DFT results

r²SCAN gives a (001)-oriented surface of Ti2AuN (space group P4/nmm) an E_vac − EF of 4.37 eV.

r²SCAN gives a (111)-oriented surface of Mn3FeCo4 (space group P4/mmm) an E_vac − EF of 4.36 eV.

r²SCAN gives a (111)-oriented surface of YB6 (space group Pm-3m) an E_vac − EF of 4.17 eV. In the lab, YB6 (Pm-3m) shows a work function of 2.2 eV (apparent (Richardson) work function, thermionic emission).

r²SCAN gives a (100)-oriented surface of ScTi8O6 (space group P2/c) an E_vac − EF of 3.00 eV.

r²SCAN predicts that a (120)-oriented surface of Ta3Co3GaSiAs (space group P212121) (spin polarization neglected) has an E_vac − EF of 4.52 eV.

r²SCAN gives the (21-31) surface of LaRu3B2 (space group P6/mmm) an E_vac − EF of 3.46 eV.

r²SCAN gives a (301)-oriented surface of Fe8Ga (space group I4/mmm) an E_vac − EF of 4.78 eV.

r²SCAN gives a (001)-oriented surface of CoSi4 (space group I4/mmm) (spin polarization neglected) an E_vac − EF of 4.96 eV.

r2SCAN+rVV10 predicts that a (010)-oriented surface of LaMoB4 (space group Cmmm) has an E_vac − EF of 2.42 eV.

r²SCAN gives the (201) surface of Nb4CoGa (space group P4/mcc) (no spin) an E_vac − EF of 4.01 eV.

r²SCAN predicts that the (013) surface of NiIr2 (space group Immm) (no spin) has an E_vac − EF of 5.54 eV.

GGA-PBEsol gives a (213)-oriented surface of TiTaAl2 (space group I4/mmm) an E_vac − EF of 4.13 eV.